r2SCAN+rVV10 run on cation-codoped polar orthorhombic ZrO2 containing Ga (3.12% of cation sites) and V (3.12% of cation sites), fully relaxed Zr30GaVO64 supercell, one special quasi-random structure finished: mean net Bader charge of Ga = 2.01 e, mean net Bader charge of Zr = 2.69 e, mean net Bader charge of V = 2.36 e, mean net Bader charge of O = -1.33 e
HSE06 run on H interstitial in 3:1:2 (In:Al:Zn) amorphous In-Al-Zn oxide, site-averaged (6 sites) with 1 In + 1 Zn in the surrounding shell (remark: a learned potential made the glass; probably too shallow; leaves out levels buried in the valence band) finished: ε_occ(H) − E_CBM, q = -1 = -1.95 eV
r2SCAN run on Pca2₁ HfO2 with 6.25% K on cation sites, compensated by vacancies on 4.69% of O sites, fully relaxed Hf30K2O61 supercell, one special quasi-random structure (remark: the polar phase is strongly distorted) finished: ⟨ε^S⟩, static relative permittivity = 23.2, ε11^S (static, a = long axis) = 21.2, static dielectric constant along b at fixed strain = 23.3, ε33^S (static, polar axis c) = 25.3
HSE06 run on low quartz (SiO2), complex formed by a C-for-Si substitution and a Zr-for-Si substitution, most stable configuration of each charge state (remark: not checked against measurements) finished: Ω_rel at q = 0 = -6.8 Å^3, strain derivative of the formation energy in charge state 0 under tensile biaxial strain in the (001) plane = 17 meV/%, strain derivative of the defect formation energy for uniaxial stress along [100] (tensile strain positive), charge state 0, minimum over defect orientations = -38 meV/%, strain derivative of the defect formation energy for uniaxial stress along [100] (tensile strain positive), charge state 0, maximum over defect orientations = 81 meV/%